amorphous In-Ga oxide (In:Ga = 1:1), O atom (bonded to 2 In and 2 Ga; 3.17 Å from the defect) at interstitial H (charge +1; as a hydroxyl; nearest metals Ga at 2.4 Å, In at 2.6 Å, In at 2.6 Å, In at 2.9 Å and In at 3.2 Å) by DFT-r2SCAN (remark: such values missed their lab check; a learned potential made the glass) => NQCC C_Q for ¹⁷O 3.62 MHz, EFG asymmetry parameter η 0.24
NH<sub>2</sub>/NH-terminated amorphous Si<sub>3</sub>N<sub>4</sub> (4.3 NH<sub>2</sub>/nm², 4.3 NH/nm²), reaction N-H* + Mo(cht)(CO)3 → N-Mo(CO)3(cht·H)* (Mo(cht)(CO)3 = tricarbonyl(cycloheptatriene)molybdenum), 10 Pa gas pressure, 1.16 nm² cell by transition-state theory on optB88-vdW//r²SCAN+rVV10 (remark: r2SCAN+rVV10 missed its lab check on sticking probabilities; a higher saddle may lie on the way; a lower path may exist; its edge-sharing tetrahedra may be unusually reactive; one patch of a glass that a learned potential made; the slab has a lower form; with estimated vibrations) => log10(k/s⁻¹) from the adsorbed state at 250 °C -3.2
clean Si(100)-p(2×2) buckled-dimer surface after addition of 13.5 F atoms per nm², recoil ejection of SiF3 from the surface, one run with SiF<sub>3</sub> recoiling as a unit at an initial 4.865 eV along the outward normal, bound to the surface by 1 Si–Si bond, its Si starting 1.24 Å below the uppermost atom, 1.18 nm² supercell at 0 K by r²SCAN molecular dynamics => peak force opposing SiF<sub>3</sub> ejection 2.34 eV/Å, outward z-displacement of SiF<sub>3</sub> at the point of maximum force 0.76 Å, θ of ejected SiF<sub>3</sub> (from the normal, on clearing the surface) 41 deg, in-plane COM kinetic energy of the outgoing SiF<sub>3</sub> as it escapes the surface 0.18 eV, rovibrational kinetic energy of SiF<sub>3</sub> as it clears the surface 0.16 eV, kinetic energy E<sub>k</sub> of the slab as the SiF<sub>3</sub> comes free of the surface 1.06 eV
single O atom inserted into amorphous Ta<sub>50</sub>N<sub>32</sub>O<sub>18</sub>, one structural model, energetically preferred site, distances to Ta: 2.04, 2.14, 2.15, 2.28 Å by DFT-r2SCAN (remark: a learned potential made the glass) => lowest of the three O vibrational frequencies with host atoms fixed 321 cm⁻¹, O vibrational frequency (host atoms fixed, middle of three modes) 505 cm⁻¹, vibration frequency of the stiffest of the three oxygen modes in a static host 607 cm⁻¹
zinc-blende gallium monoarsenide, vacancy on the arsenic sublattice (VAs), charge +3, atom: Ga with 3 As at 2.39 Å, 3.0 Å from the defect by r²SCAN ΔSCF (remark: such values missed their lab check, which had only other elements; one k-point can split like atoms by about 0.3 eV) => initial-state term of ΔE<sub>B</sub>(Ga 2p) (defective minus perfect crystal) 1.23 eV
aqueous cleavage of the B-N bond of B(OH)2-NHB(NH2)2 (a cluster model of boron nitride) by F⁻, 3 added explicit waters, c(etchant) = 1 mol/L, along the associative path by PBE0-D3(BJ)/SMD//B3LYP-D4 (remark: this method missed its lab check) => Δ‡G at 25 °C (greatest increase from the reactants or any preceding local minimum) 72.5 kJ mol⁻¹, log10 of the Eyring rate constant per bond (s⁻¹) at 25 °C and 1 M etchant 0.1
gaseous Cr(acac)3, acac: acetylacetonato by ωB97M-V//PBE0-D3(BJ) => ground-state spin multiplicity 4
wurtzite ZnO in P63mc, interstitial F, charge -1, no free-carrier scattering, 1e20 defects/cm³ by PBEsol (partly with r²SCAN force constants) + T-matrix and Boltzmann transport (remark: the same calculation in r2SCAN missed its lab check on dopants that give free carriers; the defect's scattering is probably a little low) => average phonon-defect scattering rate at 1.5 THz due to force-constant changes only 2.1 ns⁻¹, average phonon-defect scattering rate at 2 THz due to force-constant changes only 6.2 ns⁻¹, average phonon-defect scattering rate at 3 THz due to force-constant changes only 40 ns⁻¹, average phonon-defect scattering rate at 4 THz due to force-constant changes only 55 ns⁻¹
aqueous cleavage of the Si-Si bond of SiH2-SiH2 in the ring SiH2(SiH2)4 (a cluster model of amorphous silicon) by F⁻, 3 added explicit waters, c(etchant) = 1 mol/L, along the associative path by PBE0-D3(BJ)/SMD//B3LYP-D4 (remark: this method missed its lab check) => Δ‡G at 25 °C (greatest increase from the reactants or any preceding local minimum) 88.3 kJ mol⁻¹, log10 of the Eyring rate constant per bond (s⁻¹) at 25 °C and 1 M etchant -2.7
ZrO<sub>2</sub>:Te (Pca2₁, Te on 6.25% of cation sites), zero stress, one Zr<sub>30</sub>Te<sub>2</sub>O<sub>64</sub> SQS supercell, coherent switching path through the t-phase by DFT-PBEsol (remark: the same calculation in r2SCAN+rVV10 missed its lab check; real films switch at far lower fields) => intrinsic coercive field from the maximum slope of the switching path, forward 15.7 MV/cm, backward-switching intrinsic E<sub>c</sub>, from the steepest gradient of the energy–polarization path 15.7 MV/cm
Rh self-diffusion along the coincidence interface of Rh(111) with Al-terminated α-Al2O3(0001), lattices matched 3:1 by surface cells, in-plane rotation 30°, Al<sub>2</sub>O<sub>3</sub> lattice strained to fit by -2.2% and -2.2% by DFT-PBEsol (remark: the same calculation in r2SCAN missed its lab check; an idealized interface; the cell's two interfaces act on each other across the thin layer) => v_Rh migration energy, [-101] direction 1.67 eV, v_Rh migration energy, [1-21] direction 1.67 eV, activation energy for Rh self-interstitial migration along [-101] 1.70 eV, activation energy for Rh self-interstitial migration along [1-21] 1.70 eV
P42/nmc tetragonal ZrO<sub>2</sub> containing 9.38% cerium on the metal sites, zero external stress, random alloy modelled by one Zr<sub>29</sub>Ce<sub>3</sub>O<sub>64</sub> SQS by r²SCAN+rVV10 => Bader charge of Ce (average) 2.42 e, Bader charge of Zr (average) 2.70 e, Bader charge of O (average) -1.33 e
reaction Ti(N(CH3)2)3(Cp)* → Ti(N(CH3)2)2(Cp)* + N(CH3)2* on Si-terminated C49-TiSi2(021) (axes a < c < b) by harmonic transition-state theory on RPBE//rev-vdW-DF2 (remark: the reactant is unbound in this method, so this means little) => log10(k<sub>1</sub>/s⁻¹), forward step, T = 200 °C -4.0, log10(k<sub>1</sub>/s⁻¹), forward step, T = 300 °C -1.5, log10(k<sub>1</sub>/s⁻¹), forward step, T = 400 °C 0.3
a-InGaZnO<sub>4</sub> at a low density of 4.75 g/cm³, In atom (neighbours O at 2.06, 2.11, 2.13, 2.13 and 2.15 Å; nearest metal Ga at 3.10 Å; 2.54 Å from the defect) at an O vacancy (charge +1; the missing O was bonded to 3 In and 1 Ga; nearest metals In at 2.0 Å, In at 2.3 Å, In at 2.5 Å, Ga at 2.7 Å and Zn at 3.5 Å) by LAK on r²SCAN geometries (remark: not checked against measurements; a learned potential made the glass; the isotropic part lacks core polarization; this form is never the stable one in HSE06) => isotropic ¹¹⁵In HFCC 35.9 MHz, ¹¹⁵In A-tensor principal value (smallest by absolute value) 33.6 MHz, ¹¹⁵In hyperfine interaction along the principal axis of second-strongest coupling 34.5 MHz, A<sub>max</sub>(¹¹⁵In) (hyperfine principal value of largest magnitude) 39.7 MHz
metathesis reaction B(CH₃)₃ + AlCl₃ → BCl(CH₃)₂ + Al(CH₃)Cl₂ in the gas phase by CCSD(T)//ωB97X-D3(BJ) (remark: not checked against measurements; the saddle lies below the separated products) => enthalpy of the singlet transition state relative to the separated reactants at 298 K 26.2 kJ mol⁻¹
5-atom Al cluster on clean beta-phase Mo<sub>2</sub>N(001), no chemical reaction with the support by r²SCAN+rVV10 (remark: this method missed its lab check; the slab's magnetism may be an artefact) => energy of the heaped or upright form less the flat-lying form 1.00 eV
hydroxylated β-Ga2O3(010), with 5.8 terminal OH and 5.8 bridging OH per nm², reaction O-H* + InEt3 → O-InEt2* + C2H6 (first ligand exchange), 1.37 nm² cell by r²SCAN+rVV10 => interatomic distance of the newly created In-O bond in the reaction product 2.32 Å
isolated neutral Na–Te atom pair, lowest electronic state found, classical scattering, repulsive part of the potential, vs. center-of-mass energy by scalar-relativistic Hartree-Fock (remark: not checked against measurements; the basis may hold a barely bound electron too tightly) => elastic momentum-transfer cross section Q<sub>m</sub> at 3000 eV 0.516 Å²
addition channel of the gas-phase MoO<sub>2</sub>Cl<sub>2</sub> + SiH<sub>4</sub> reaction leading to Mo(SiH<sub>3</sub>O)(OH)Cl<sub>2</sub> by CCSD(T)//ωB97X-D3(BJ) (remark: not checked against measurements) => ΔH of reaction at 298 K -36.1 kJ mol⁻¹
GaN in the wurtzite structure, (0001)-oriented film, +1% biaxial strain by DFT (LDA) (remark: the same calculation in r2SCAN+rVV10 missed its lab check) => high-frequency dielectric constant perpendicular to the c axis 5.74, electronic dielectric constant along [0001] 5.83
hydroxylated monoclinic ZrO<sub>2</sub>(-111) with 4.5 bridging OH nm⁻², reaction O-H* + RuCp2 → O-Ru(C5H5)* + CpH (RuCp2 = bis(cyclopentadienyl)ruthenium), surface cell area 1.33 nm² by ωB97M-V//r²SCAN+rVV10 (remark: r2SCAN+rVV10 missed its lab check on barriers) => activation barrier from the adsorbed state 2.37 eV, transition-state energy relative to the separated reactants 1.42 eV
surface reaction Si<sub>2</sub>H<sub>6</sub>_ad → SiH<sub>3</sub>SiH<sub>2</sub>_ad + H_ad on Si-terminated MoSi<sub>2</sub>(112) (tetragonal phase) in the presence of 19.4 coadsorbed Mo per nm², supercell area of 1.24 nm² by r²SCAN+rVV10//rev-vdW-DF2 (remark: the same calculation in rev-vdW-DF2 missed its lab check on clean surfaces' barriers; the surface itself rearranges; the layer rearranges into a lower form than its reference; only an estimate, as no saddle converged; it binds differently on the clean surface) => difference in gas-referenced transition-state energy between the covered and clean surfaces (covered − clean) -3.53 eV
a single Ru adatom on two layers of pseudomorphic Zn on Cu(111) by RPBE (remark: the same calculation in r2SCAN+rVV10 missed its lab check on metal adatoms; the adatom is metastable, as it's lower once it enters or rearranges the surface; functionals disagree on its spin; the added element's arrangement is assumed) => ΔE<sub>ads</sub> from the free atom (negative = exothermic) -3.460 eV
cuprite (red copper oxide), vacancy-hydrogen pair (V<sub>Cu</sub>–H<sub>i</sub>), most stable configuration of each charge state by DFT-HSE06 (remark: not checked against measurements) => P<sub>min</sub> (q = 0), lowest principal value of the elastic dipole tensor P<sub>ij</sub> (P > 0 for expansion) -9.5 eV, intermediate principal elastic dipole component, charge 0 (sign convention: positive = expansive) -7.4 eV, largest principal value of the elastic dipole tensor in charge state 0 (positive for lattice expansion) -7.4 eV
a shorted capacitor of wurtzite Zn0.67Mg0.33O (0001) between N-ended NbN(111) electrodes, 8 cation planes thick, ordered alloy with zigzag chains of the rarer cation, rock-salt NbN strained to fit the film, abrupt single-domain model by r²SCAN+rVV10 (remark: not checked against measurements; an electrode reconstructed; a band edge is near the Fermi level in r2SCAN+rVV10, so carriers may spill into the film) => zero-field OOP polarization of the mid-film geometry (layered-hexagonal ref.) 83.1 μC/cm2, electric displacement field (D) at the film midplane 83.5 μC/cm2
gas-phase ion-pair formation e⁻ + Nb(NtBu)H2 → Nb(NtBu)H⁺ + H⁻ + e⁻ by PBE0-D3(BJ)//ωB97X-D3(BJ) (remark: not checked against measurements) => thermochemical threshold E<sub>th</sub>(0 K) 8.83 eV
H-loss channel forming GeF<sub>3</sub>⁻ in DEA to gaseous GeHF<sub>3</sub> by CCSD(T)//ωB97X-D3(BJ) (remark: not checked against measurements) => thermochemical threshold E<sub>th</sub>(0 K) -0.04 eV
nitrided SiO2 on Si0.75Ge0.25(110) strained to Si, Ge atom (bonded to 3 Si at 2.37 to 2.40 Å and 1 Ge at 2.44 Å; 2.6 Å into the Si0.75Ge0.25 from the interface) in a stack by HSE06 ΔSCF (remark: atoms' shifts narrowly missed their lab check; one small model of the interface) => Ge 2p binding energy shift relative to the average inside the Si<sub>0.75</sub>Ge<sub>0.25</sub> layer 0.05 eV
B2 SrCd, r2SCAN lattice parameters and atomic positions by PBEsol + Boltzmann transport with a constant mean free path (remark: the same calculation in r2SCAN missed its lab check) => apparent carrier concentration from the magnitude of the mean Hall coefficient at 295 K 8.39 ×10²² cm⁻³, Hall mobility at 295 K normalized to a 1 nm mean free path 0.497 cm²/(V s)
carbon in No. 227, substitutional zinc impurity (ZnC), charge state +1, 3 unpaired electrons, free-carrier scattering neglected, defect concentration 1 × 10²⁰ cm⁻³ by r²SCAN + T-matrix and Boltzmann transport (remark: this method missed its lab check on dopants that give free carriers; leaves out scattering by the defect's spin or reorientation) => average phonon-defect scattering rate at 4 THz due to force-constant changes only 0.26 ns⁻¹, average phonon-defect scattering rate at 6 THz due to force-constant changes only 1.4 ns⁻¹, average phonon-defect scattering rate at 8 THz due to force-constant changes only 5.3 ns⁻¹, average phonon-defect scattering rate at 12 THz due to force-constant changes only 110 ns⁻¹, average phonon-defect scattering rate at 16 THz due to force-constant changes only 140 ns⁻¹, average phonon-defect scattering rate at 24 THz due to force-constant changes only 93 ns⁻¹
the gas-phase protolysis ScCp3 + HCl → ScCp2Cl + CpH by ωB97M-V on a saddle from the learned potential OrbMol-v2 (remark: not checked against measurements; DFT didn't confirm this saddle) => electronic energy of the singlet transition state relative to the separated reactants 5.9 kJ mol⁻¹
clean (0001) surface of ruthenium, inhibitor layer of thiophene (bound by thiophene → C4H4S*), surface cell area 1.57 nm² by r²SCAN+rVV10 (remark: this method missed its lab check on layers' densities and losses; a denser layer of further products may form) => saturation coverage θ<sub>sat</sub> (filled until no sites remain or further molecules gain over 2.2 eV less than the first) 2.5 molecules per nm²